PET-OMat-S (machine-learned potential) gives ordered Mg₀.₂₅Zn₀.₇₅S [P3m1] (-1.5% (0001) biaxial strain) a softest optical mode frequency at q = 0 (negative if unstable) of 52.68 cm⁻¹.
HSE06@PBE gives cubic Rb₂KInF₆ (+1.2% (001) biaxial strain) a calculated Eg (direct) of 7.693 eV.
DFT (PBE) gives Ga₂AlAsSb₂ [Imm2] (-1% (001) biaxial strain) an atomic volume of 27.5 Å^3/atom.
DFT (PBEsol) gives LiAu2As2 [I4/mmm] an electronic density of states near the Fermi level (within about 0.2 eV) of 0.228 states/eV per atom.